First-principles data

GGA-PBEsol run on hexagonal HfNiGe (hafnium nickel germanide) (space group P6_3mc, hexagonal) finished: lowest optical phonon at the zone centre (negative if imaginary) = 112.9 cm⁻¹
Stillinger-Weber (force field) run on rhombohedral ordered Cd0.6Hg0.4Se0.4Te0.6 (space group R3m, rhombohedral) finished: shear modulus (Hill average) = 19.96 GPa, Young's modulus (Hill average) = 52.34 GPa, elastic constant C11 = 75.24 GPa, elastic constant C12 = 33.06 GPa, elastic constant C13 = 30.20 GPa, elastic constant C33 = 78.19 GPa
GGA-PBEsol run on tetragonal Al4NPAs2 (space group P-42m, tetragonal), (001) in-plane biaxial strain of -1% (remark: without LO-TO splitting) finished: top optical phonon = 510 cm⁻¹
TM run on Li3NbS3Te (space group R3m), +1% biaxial strain in the (0001) plane finished: energy relative to the unstrained cell = -0.611 meV/atom, mean in-plane stress, positive in tension = 0.155 GPa
r2SCAN+SOC run on TiGa2Al3 (space group P-4m2) finished: density of states within about 0.2 eV of the Fermi level = 0.364 states/eV per atom
CAM-B3LYP run on orthorhombic titanium orthosilicate (TiSiO4) (space group Cmmm, orthorhombic) finished: calculated band gap = 5.87 eV
PET-OMAD-S (machine-learned potential) run on monoclinic ordered PbBrI0.75Cl0.25 (space group Cm, monoclinic) (remark: doubtful: it includes the strain energy of another functional's geometry) finished: energy of mixing from PbBrI and PbBrCl in the P21/m structure = 8.868 meV/atom
r2SCAN+rVV10 run on orthorhombic ordered Sn0.25Si0.75 (space group Imm2, orthorhombic), +0.8% uniaxial deformation along [001] finished: volume = 23.3 Å³ per atom
r2SCAN+D3(BJ)-ATM run on hexagonal SrRbCO3F (space group P-6m2, hexagonal), (10-10) in-plane biaxial strain of -1% (remark: without LO-TO splitting) finished: top optical phonon = 1455 cm⁻¹
GGA-PBEsol run on orthorhombic ordered V3Mo1.5W0.5 (space group Amm2, orthorhombic) finished: calculated band gap = 0.00 eV
HSE run on cubic YCu2Sn intermetallic (space group Fm-3m, cubic) finished: elastic Debye temperature = 288.1 K
GGA-PBEsol run on MgRuGe2O6 (space group C2/m) finished: density of states within about 0.2 eV of the Fermi level = 0.189 states/eV per atom, shear modulus (Hill average) = 57.94 GPa, Young's modulus (Hill average) = 146.8 GPa, Poisson's ratio (Hill average) = 0.267, longitudinal speed of sound in a polycrystal = 5.712 km/s, transverse speed of sound in a polycrystal = 3.222 km/s
r²SCAN run on cubic ordered GaSb0.875As0.125 (space group F-43m, cubic) finished: density = 5.491 g/cm³, mean distance to the nearest neighbour = 2.601 Å, lattice constant a = 12.16 Å, mean distance from As to its 4 nearest neighbours = 2.534 Å, mean distance from Sb to its 4 nearest neighbours = 2.647 Å
vdW-DF2 run on tetragonal PtNiCuAl3 intermetallic (space group P4mm, tetragonal) finished: volume = 14.2 Å³ per atom
SevenNet-l3i5 (machine-learned potential) run on rhombohedral YNiAgZn intermetallic (space group R3m, rhombohedral) (remark: without LO-TO splitting) finished: top optical phonon = 189 cm⁻¹
r2SCAN+D3(BJ)-ATM run on orthorhombic GaLaOSe2 (space group Pbcm, orthorhombic) finished: highest zone-centre vibration of the computed cell = 674.0 cm⁻¹
PET-OMAD-S (machine-learned potential) run on hexagonal NaCdP (sodium cadmium phosphide) (space group P6_3/mmc, hexagonal) finished: elastic constant C44 = 15.25 GPa, Poisson's ratio (Hill average) = 0.258, longitudinal speed of sound in a polycrystal = 3.693 km/s, transverse speed of sound in a polycrystal = 2.108 km/s, elastic Debye temperature = 248.6 K
WC run on rhombohedral KIrSe2 (potassium iridium selenide) (space group R-3m, rhombohedral) (remark: doubtful: it includes the strain energy of another functional's geometry) finished: energy of formation = -0.64 eV per atom
r2SCAN+D3(BJ) run on monoclinic Bi3SbS3Te3 (space group Pm, monoclinic), -0.8% uniaxial deformation along [010] finished: longest distance from Sb to its first shell of neighbours = 2.971 Å, mean transverse strain = 0.251 %
WC run on tetragonal Mg2ZnO3 (magnesium zinc oxide) (space group I4/mmm, tetragonal), +1.6% uniaxial deformation along [001] finished: calculated smallest direct gap = 3.295 eV
GGA-PBEsol run on hexagonal ordered Ba2.5Sr0.5BPO3 (space group P-6m2, hexagonal) finished: energy of formation = -2.33 eV per atom
HSEsol run on trigonal ordered In0.5Ga0.5S0.5Te0.5 (space group P-3m1, trigonal), (0001) in-plane biaxial strain of -0.5% finished: calculated band gap = 0.42 eV
HISS run on tetragonal NbNi2Cu intermetallic (space group P4/mmm, tetragonal), keeping the NbIr2Cu lattice (remark: doubtful; without LO-TO splitting) finished: top optical phonon = 212 cm⁻¹
r2SCAN+SOC run on tetragonal ordered Mg0.5Zn0.5PbAs2 (space group I-4, tetragonal) finished: volume = 27.8 Å³ per atom
GGA-PBEsol run on orthorhombic AsNbO4 (space group Cmc2_1, orthorhombic) finished: mean electron mass = 1.87 electron masses
MS0 run on GeSb3 (space group R-3m) (remark: doubtful: it relaxed to a cell whose proportions differ from the given one's by over 8%) finished: volume = 26.6 Å³ per atom
GGA-PBEsol run on monoclinic La4PdPtSi6 (lanthanum palladium platinum silicide) (space group C2, monoclinic) finished: energy of formation = -0.96 eV per atom
GGA-PBEsol run on rhombohedral ordered In0.6Al0.4P0.8Sb0.2 (space group R3m, rhombohedral) (remark: without LO-TO splitting) finished: top optical phonon = 425 cm⁻¹
HISS run on tetragonal Zr4CuPdAs6 (zirconium copper palladium arsenide) (space group I-42m, tetragonal) finished: density of states within about 0.4 eV of the Fermi level = 0.280 states/eV per atom
r2SCAN+SOC run on InHfF5 (space group Imm2) finished: energy of formation = -3.35 eV per atom
EAM (force field) run on tetragonal Zr8Co2CuNi intermetallic (space group P422, tetragonal) finished: shear modulus (Hill average) = 34.97 GPa, Young's modulus (Hill average) = 95.91 GPa, elastic constant C11 = 148.9 GPa, elastic constant C12 = 125.9 GPa, elastic constant C13 = 101.2 GPa, elastic constant C33 = 165.7 GPa
r²SCAN run on tetragonal Ti2ZrAl5 intermetallic (space group I4/mmm, tetragonal) finished: bulk modulus = 116 GPa